r2SCAN+rVV10 gives C7H13NO8 (space group P21) a hole effective mass mh* at 9° to the [10−1] axis of 4.1 m0, a hole mass along the b-axis of 9.4 m0 and an effective mass of holes at 22° to the bc-plane normal of 9.8 m0.

r2SCAN meta-GGA predicts that HfZr3Sn2N2 (space group P3m1) has a cell volume per atom of 17.1 Å3/atom.